According to RPBE//r2SCAN+rVV10, initially bare Ag(111), after adsorbing 13.9 H per nm² (0.86 nm² cell) (remark: r2SCAN+rVV10 missed its lab check on level shifts) has an E_vac − EF of 4.71 eV and a change in work function from the unmodified surface of 0.45 eV.

At the RPBE//r2SCAN+rVV10 level, initially clean Nb(110) after adsorption of 26.1 H atoms per nm² (lateral cell area of 0.92 nm²) (remark: r2SCAN+rVV10 missed its lab check on level shifts) shows an E_vac − EF of 4.20 eV and a change in work function from the unmodified surface of -0.19 eV.